DFT results

## gas-phase dissociation SiCl2(OMe2) → SiCl(OMe2) + Cl
CCSD(T)//ωB97X-D3(BJ) results
remark: not checked against measurements
ΔE_diss(0 K): 4.41 eV